Calculated properties

CoRhIr4 (#59) by DFT-r2SCAN → density of states at the Fermi energy including spin-orbit interaction 0.87 per eV per atom, cohesive energy per atom with spin-orbit coupling (SOC) 5.91 eV/atom
Nd3Co4Sn13 (#223) by DFT-r2SCAN → formation energy per atom -0.28 eV/atom
SrCu2GeSi (#107) by DFT-r2SCAN → stiffness coefficient c11 173 GPa, stiffness coefficient c12 29.4 GPa, stiffness coefficient c13 55.1 GPa, stiffness coefficient c33 150 GPa, stiffness coefficient c44 60.4 GPa, stiffness coefficient c66 43.5 GPa
NiGeF4 (#31) by r²SCAN+U → minimum germanium–fluorine bond distance d_min 1.84 Å, minimum nickel–fluorine bond distance d_min 1.88 Å
Y2ZrCu (#123) by DFT-r2SCAN → minimum yttrium–copper bond distance d_min 3.00 Å, minimum yttrium–zirconium bond distance d_min 3.39 Å
Cs2Pd2ThTe4 (#12) by r²SCAN+rVV10 → mean Cs Bader volume 38.5 Å³, mean Pd Bader volume 22.1 Å³, mean Th Bader volume 23.4 Å³, mean Te Bader volume 40.3 Å³
HfCo6Zn6 (#71) by DFT-r2SCAN → formation energy per atom -0.10 eV/atom
Hf10NbAlSb4 (#97) by DFT-r2SCAN → shortest Hf–Hf distance 2.79 Å, minimum niobium–aluminum bond distance d_min 2.79 Å, minimum hafnium–niobium bond distance d_min 2.86 Å, minimum hafnium–antimony bond distance d_min 2.91 Å
ScNi5 (Cmmm) by DFT-r2SCAN → formation energy per atom -0.20 eV/atom
ZnIn2CrF6 (#139) by r²SCAN+U shifted to the HSE06 gap → static index of refraction (electronic only) 1.88, high-frequency dielectric constant ε∞ 3.54, optical constant n at 589 nm 1.95, optical birefringence (λ → ∞) 0.012, birefringence at 589 nm 0.008, Abbe number Vd 17
ZnInAsTe (#160) by r²SCAN+rVV10 shifted to the HSE06 gap → calculated absorption threshold measured from the band-gap energy 0.05 eV, photon energy hν at the 10 per micron onset of direct absorption 2.36 eV, direct contribution to the absorption coefficient at 589 nm 6.7 per μm, η_max of an ideal 0.5 μm thick solar cell (direct transitions only) 29.5 %
Ir2AlB2 (#139) by DFT-r2SCAN → mean imaginary part of the interband dielectric function from 800 to 2500 nm 7.9